Computed values

## BaCaAg2TeSF2 (space group Imm2, #44)
r2SCAN results
atomic volume: 21.2 Å^3/atom